compound	symmetry	theory	result
C40 TaSi2	P6222	r2SCAN	coherence length without defects in r2SCAN 1843 nm; London penetration depth without defects in r2SCAN 63 nm; product of λ and the phonons' mean square energy in r2SCAN 323 meV²; logarithmic mean energy of the phonons that couple 23.5 meV
ErThCo	P2_1/m, monoclinic	r2SCAN	coherence length without defects in r2SCAN 1121 nm; London penetration depth without defects in r2SCAN 80 nm; product of λ and the phonons' mean square energy 51.6 meV²; logarithmic mean energy of the phonons that couple in r2SCAN 8.1 meV
In4As3S	I-42m	r2SCAN	coherence length without defects in r2SCAN 2807 nm; London penetration depth without defects in r2SCAN 70 nm; product of λ and the phonons' mean square energy in r2SCAN 94 meV²; logarithmic mean energy of the phonons that couple in r2SCAN 9.3 meV
Hf5TiC5	C2/m, monoclinic	r2SCAN	coherence length without defects in r2SCAN 1691 nm; London penetration depth without defects in r2SCAN 69 nm; product of λ and the phonons' mean square energy in r2SCAN 841 meV²; logarithmic mean energy of the phonons that couple 32.4 meV
Er3Cu2Ga3	Cmcm, orthorhombic	r2SCAN	coherence length without defects in r2SCAN 1701 nm; London penetration depth without defects in r2SCAN 71 nm; product of λ and the phonons' mean square energy in r2SCAN 77 meV²; logarithmic mean energy of the phonons that couple in r2SCAN 11.6 meV
La3HgO2	Immm, orthorhombic	r2SCAN	coherence length without defects in r2SCAN 409 nm; London penetration depth without defects in r2SCAN 72 nm; product of λ and the phonons' mean square energy in r2SCAN 153 meV²; logarithmic mean energy of the phonons that couple in r2SCAN 9.9 meV
La3Au8Al3	C2/m, monoclinic	r2SCAN	coherence length without defects in r2SCAN 590 nm; London penetration depth without defects in r2SCAN 70 nm; product of λ and the phonons' mean square energy in r2SCAN 87 meV²; logarithmic mean energy of the phonons that couple in r2SCAN 8.4 meV
ThSbTe	P4/nmm, tetragonal	r2SCAN	coherence length without defects in r2SCAN 6044 nm; London penetration depth without defects in r2SCAN 56 nm; product of λ and the phonons' mean square energy 53.8 meV²; logarithmic mean energy of the phonons that couple in r2SCAN 10.7 meV